HISS predicts that the H-Li pair (H<sub>i</sub>–Li<sub>Ga</sub>) in β-gallium(III) oxide in C2/m, No. 12 (4-fold O-coordinated Ga site, mean distance 1.84 Å, total magnetic moment 1 μB for q = +2 and 2 μB for q = +1) (remark: the same atoms are lower as another defect) has a mass-weighted displacement ΔQ between charge states +2 and +1 of 4.42 amu^½ Å and a largest shift in atomic position between the relaxed +2 and +1 charge states of 0.65 Å.
PBEsol at r2SCAN's lattice gives the Y-Si pair (Y<sub>Al</sub>–Si<sub>Al</sub>) in AlN (aluminum nitride) (charge +1, C1 symmetry, atom: the defect's Si, with 4 N as neighbours) a highest single-atom vibrational wavenumber with all other atoms frozen of 577 cm⁻¹.
one-shot HSE06 on r2SCAN+rVV10 orbitals and geometries gives a free-standing slab model of the anatase (I41/amd) TiO<sub>2</sub> (101) surface containing 6 cation layers (Al-doped on Ti sites in a 2×1 cell, 2 Al and 1 O vacancy per 39 Å² cell, bare, dopants in the outermost cation layer) (remark: the same calculation in r2SCAN+rVV10 missed its lab check) a ΔE<sub>seg</sub> vs. mid-slab site (< 0 if segregation is favored) of -0.046 eV per Al.
r²SCAN gives an unsupported (111) film with a thickness of 0.61 nm, made of cubic CoSi<sub>2</sub> (cobalt disilicide) in Fm-3m, No. 225 (6 atomic layers, Si termination top and bottom, bulk-truncated d<sub>12</sub>(Si–Co) = 0.77 Å, ordered F adatoms (8.2 nm⁻²) on the top face only, 300 K, I ∥ [1-21]) (remark: not checked against measurements) a Sharvin conductance per unit width with E<sub>F</sub> shifted by +0.2 eV of 3.81 G₀/nm.
BEEF-vdW on rev-vdW-DF2 geometries predicts that an ordered monolayer of the thiol C11H22S (R-SH → RS* + H*, R = undec-10-enyl, H* on a surface anion) on bare rutile TiO2(110) (2.61 molecules per nm², 1 per cell) (remark: not checked against measurements; sensitive to the slab's thickness; protons moved, so the layer isn't quite the equation's product) has a grafting energy per molecule from the vapour onto the ungrafted surface (favourable when negative) of -1.25 eV.
rev-vdW-DF2 gives an ordered monolayer of the amine C4H11N (R-NH2 → RNH2*, R = butyl) on clean monoclinic ZrO<sub>2</sub>(001) (coverage 2.48 molecules nm⁻², 2 per surface cell) (remark: this kind of calculation missed its lab check; such tilts were far too large; includes a rearrangement of the surface) a tail tilt ⟨θ⟩ from the surface normal of 70.5 deg.
PBEsol on rescaled r2SCAN geometries predicts that boron trapped by the nitrogen vacancy in trigonal Ta<sub>2</sub>N (ditantalum nitride) in P-31m, No. 162 (energetically preferred site on the N sublattice) (remark: not checked against measurements; the lowest interstitial has a host atom off its site, which may take a high barrier to reach; in the undisturbed crystal it would dissolve less, bind to vacancies more strongly and perhaps move faster) has a base-10 logarithm of the number of vacancies per host atom needed to bind half of the boron atoms at 100 °C of -28.1, a base-10 logarithm of the number of vacancies per host atom needed to bind half of the boron atoms at 400 °C of -15.4 and a base-10 logarithm of the number of vacancies per host atom needed to bind half of the boron atoms at 800 °C of -9.6.
CCSD(T)//ωB97X-D3(BJ) gives the gas-phase dissociative electron attachment e⁻ + SbCl2(NEt2) → SbCl2⁻ + NEt2 (remark: not checked against measurements; a ground state's spin is unsure) an E<sub>th</sub> (thermochemical, 0 K) of 0.59 eV.
HSE06 on r2SCAN+rVV10 geometries predicts that Sn-doped 2H-MoS<sub>2</sub> (P63/mmc) with 4.17% of Mo sites substituted (7.7×10²⁰ cm⁻³) (no SOC, bulk layered, periodic neutral dopants at the undoped r2SCAN+rVV10 lattice constants, mm2 site) (remark: not checked against measurements; another form is close in energy, and other methods may prefer it) has a total magnetic moment per dopant of 2 μB, a μ(Sn) of 0.04 μB and a magnetic moment μ<sub>NN</sub> on the neighbors of Sn of 0.03 μB.
harmonic transition-state theory on RPBE//rev-vdW-DF2 predicts that the reaction Zr(CH3)I3* → ZrI3* + CH3* on Al-terminated D023-ZrAl3(110) has a decadic logarithm of the forward rate coefficient in s⁻¹ at 200 °C of 8.1, a decadic logarithm of the forward rate coefficient in s⁻¹ at 300 °C of 9.0, a decadic logarithm of the forward rate coefficient in s⁻¹ at 400 °C of 9.7 and a base-10 logarithm of the per-site reverse rate constant in s⁻¹ at 300 °C and unit coverages of 7.8.
PBEsol on r2SCAN geometries predicts that vacancy-assisted Be migration in cubic PtAl<sub>2</sub> (platinum dialuminide) in Fm-3m, No. 225 (Al-site substitutional–vacancy pair, vacancy also on the Al site) (remark: not checked against measurements) has a solute–vacancy binding energy (positive = attractive) of 0.00 eV.
HSE06 (partly with r2SCAN force constants) + T-matrix and Boltzmann transport gives an Al-for-Sn substitution (Al<sub>Sn</sub>) in rutile stannic oxide (charge state q = 0, spin S = 1/2, defect density 1×10²⁰ cm⁻³) (remark: the same calculation in r2SCAN missed its lab check; leaves out scattering by the defect's spin or reorientation) an in-plane (⊥ c) lattice thermal conductivity at 300 K of 28.4 W/mK and a c-axis lattice thermal conductivity κ<sub>L</sub> at 300 K of 42.7 W/mK.